Calculated properties

When C at an interstitial site in hcp Co (P6₃/mmc) (in the energetically most favorable arrangement on its migration route) is calculated with RPBE, the local magnetic moment on the solute atom is -0.1 μ_B and the difference in total spin moment between the defective and perfect supercells, M(defect) − M(perfect) is -1.8 μ_B.

We ran RPBE on a substitutional Mg impurity in Ni and found that its local magnetic moment on the solute atom is -0.1 μ_B and its difference in total spin moment between the defective and perfect supercells, M(defect) − M(perfect) is -1.9 μ_B.